monoclinic cobalt monogermanide in C2/m, monoclinic by r2SCAN meta-GGA => magnetic moment 0.00 μB/atom
PbHfS3 in Pnma, orthorhombic by DFT-LDA => magnetic moment 0.00 μB/atom